Calculated properties

| Formula | Space group | System | Functional | Remark | Result | measured |
|---|---|---|---|---|---|---|
| cubic diamond (carbon) | - | [001], [110] shear strain component = +1.12% | r2SCAN+D3(BJ)-ATM | without LO-TO splitting | ω_max(Γ) 1343 cm-1 | unstrained C (diamond, Fd-3m): highest zone-centre phonon 1331 cm⁻¹ (Raman) |
| Cd6SeS3Te2 | C2 | +1.2% shear strain between [100] and [010] | r2SCAN | - | min. optical phonon freq. at Γ (imag. as negative) 36.71 cm-1 | - |
| Mg5HgS2Se2Te2 | P1 | - | PBEsol | - | ΔE_f -0.96 eV per atom | - |
| BaAgBiSe3 | P2_1/m | - | PBEsol+D3(BJ) | - | calculated electronic band gap 0.73 eV | - |